r²SCAN predicts that the (10-14) surface of Y2CSe (space group R-3m) (ending in Y over CSe) has a perpendicular relaxation of the outermost yttrium atoms away from the slab's central plane of -0.15 angstrom.

r²SCAN gives V2P5O16 (010) (space group P2/c) (2 O termination above 2 O) a perpendicular relaxation of the outermost oxygen atoms away from the slab's central plane of 0.02 angstrom.

r²SCAN gives Ag2PdF6 (101) (space group P42/mnm) (AgF termination above F) a perpendicular relaxation of the outermost fluorine atoms away from the slab's central plane of -0.25 angstrom and a perpendicular relaxation of the outermost silver atoms away from the slab's central plane of -0.37 angstrom.

r²SCAN predicts that Y7Pd2Se2 (010) (space group Imm2) (half a layer of YSe2 termination above Y) has a perpendicular relaxation of the outermost yttrium atoms away from the slab's central plane of -0.24 angstrom and a perpendicular relaxation of the outermost selenium atoms away from the slab's central plane of -0.13 angstrom.

r²SCAN gives LaGaTeO6 (10-11) (space group P-31c) (half a layer of La termination above O) a perpendicular relaxation of the outermost lanthanum atoms away from the slab's central plane of -0.35 angstrom.

r²SCAN predicts that η-AuSn4 (110) (space group Ccce) (Sn termination above Sn) has a perpendicular relaxation of the outermost tin atoms away from the slab's central plane of -0.39 angstrom.

r²SCAN predicts that CrB-type strontium monogermanide (001) (space group Cmcm) (half a layer of SrGe termination above SrGe) has a perpendicular relaxation of the outermost strontium atoms away from the slab's central plane of -0.01 angstrom and a perpendicular relaxation of the outermost germanium atoms away from the slab's central plane of -0.15 angstrom.

r²SCAN predicts that Sr6Ge5N2 (011) (space group Pmmn) (Sr termination above Ge) has a perpendicular relaxation of the outermost strontium atoms away from the slab's central plane of 0.02 angstrom.